At the PBE level, the (110) surface of MnNi2Si (Fm-3m) (6.0 Å film) shows a surface formation energy of 1.5 J/m2.
At the PBE level, an ordered GaP0.4As0.4Sb0.2(100) slab (I-4m2) (6.0 Å slab) (remark: doubtful: it includes the strain energy of another functional's geometry) shows a surface formation energy of 0.6 J/m2.
At the r2SCAN+SOC level, a SnInAu(11-20) slab (R-3m) (9.3 Å slab) (remark: doubtful: it includes the strain energy of another functional's geometry) shows a surface formation energy of 0.5 J/m2.
At the PET-OMAD-S (machine-learned potential) level, an AlInNSb(11-20) slab (R3m) (5.9 Å slab) shows a surface formation energy of 0.5 J/m2.
At the PBEsol level, a PtTe(10-11) slab (R-3m) (6.8 Å slab) shows a surface formation energy of 0.7 J/m2.
According to PBE, an ordered Mg0.75Zn0.25O(11-20) slab (R-3m) (6.0 Å slab) has a surface formation energy of 1.9 J/m2.
At the PBE level, the (111) surface of L12 Ni3Pd (Pm-3m) (8.4 Å film) shows a surface formation energy of 1.7 J/m2.
At the PBEsol level, a chalcopyrite AGS(110) slab (I-42d) (12.0 Å slab) shows a surface formation energy of 0.4 J/m2.
According to PW91, the (100) surface of beta-tin-type InSb (I-4m2) (5.8 Å film) has a surface formation energy of 0.2 J/m2.
At the LDA level, a (010) slab of thenardite (anhydrous sodium sulfate) (7.3 Å slab) (remark: doubtful: it includes the strain energy of another functional's geometry) shows a surface formation energy of 0.7 J/m2.
At the MACE-MPA-0 (machine-learned potential) level, the (100) surface of PtCuAl2 (P21) (14.2 Å film) shows a surface formation energy of 1.5 J/m2.
According to PBEsol, the (10-10) surface of wurtzite GaN (P63mc) (11.2 Å film) (remark: doubtful: it includes the strain energy of another functional's geometry) has a surface formation energy of 1.9 J/m2.
At the PBEsol level, an In2CuAuO4(010) slab (C2/m) (5.0 Å slab) shows a surface formation energy of 1.0 J/m2.
According to PBE+D4, an ordered Li2S0.5Se0.5(11-20) slab (R-3m) (10.4 Å slab) has a surface formation energy of 0.6 J/m2.
According to PBEsol, the (110) surface of AlSb (F-43m) (10.9 Å film) has a surface formation energy of 0.6 J/m2.
At the PBEsol level, the (100) surface of D022 VAl3 (I4/mmm) (7.5 Å film) (remark: doubtful: it includes the strain energy of another functional's geometry) shows a surface formation energy of 2.1 J/m2.
At the PET-OMAD-S (machine-learned potential) level, a rock-salt lead(II) telluride(001) slab (Fm-3m) (6.4 Å slab) shows a surface formation energy of 0.2 J/m2.
At the RPBE level, a Sn8CuAu(010) slab (C222) (17.7 Å slab) shows a surface formation energy of 0.3 J/m2.
At the r2SCAN level, an AlCo2Si2(0001) slab (P-3m1) (18.5 Å slab) (remark: doubtful: it includes the strain energy of another functional's geometry) shows a surface formation energy of 1.8 J/m2.
According to PET-OMat-S (machine-learned potential), an AgCo(11-20) slab (P-6m2) (8.0 Å slab) has a surface formation energy of 0.9 J/m2.
At the PBEsol level, an Al4Li9(110) slab (P-1) (4.3 Å slab) (remark: doubtful: it includes the strain energy of another functional's geometry) shows a surface formation energy of 0.8 J/m2.
At the WC level, the (11-20) surface of CdSnAs2 (R-3m) (7.9 Å film) (remark: doubtful: it includes the strain energy of another functional's geometry) shows a surface formation energy of 0.6 J/m2.
According to MACE-MPA-0 (machine-learned potential), a GaBO2S(010) slab (Ima2) (13.5 Å slab) has a surface formation energy of 0.3 J/m2.
At the SevenNet-0 (machine-learned potential) level, the (001) surface of orthorhombic MnP (Pnma) (8.8 Å film) shows a surface formation energy of 1.6 J/m2.
At the r2SCAN level, the (100) surface of ZrTa4C5 (C2/m) (13.7 Å film) (remark: doubtful: it includes the strain energy of another functional's geometry) shows a surface formation energy of 3.7 J/m2.
According to PBE, a Ga3As2Bi(100) slab (I-4m2) (4.2 Å slab) has a surface formation energy of 0.3 J/m2.
According to PW91, an AgLi3(0001) slab (P6_3/mmc) (11.6 Å slab) (remark: doubtful: it includes the strain energy of another functional's geometry) has a surface formation energy of 0.6 J/m2.
According to SevenNet-l3i5 (machine-learned potential), a (010) slab of hessite (silver(I) telluride) (6.6 Å slab) has a surface formation energy of 0.1 J/m2.
At the r2SCAN level, a beta-tin(IV) nitride(0001) slab (8.6 Å slab) (remark: doubtful: it includes the strain energy of another functional's geometry) shows a surface formation energy of 1.8 J/m2.
According to PBE, a (11-20) slab of MgO2 (magnesium dioxide) (R-3m) (4.8 Å slab) (remark: doubtful: it includes the strain energy of another functional's geometry) has a surface formation energy of 1.5 J/m2.
At the PET-OMat-S (machine-learned potential) level, the (100) surface of NaAlGe (P4/nmm) (10.5 Å film) shows a surface formation energy of 0.6 J/m2.
According to optB88-vdW, a (11-20) slab of NbS (niobium(II) sulfide) (P-6m2) (6.5 Å slab) has a surface formation energy of 1.4 J/m2.